{"formula": "body-centered tetragonal indium(0 0 1) surface", "case": "slab thickness = 20.2 Å", "xc": "r2SCAN meta-GGA", "mean nearest-neighbor separation [angstrom]": 3.298, "slab thickness between the outermost nuclei [angstrom]": 18.23, "shortest interatomic contact [angstrom]": 3.294}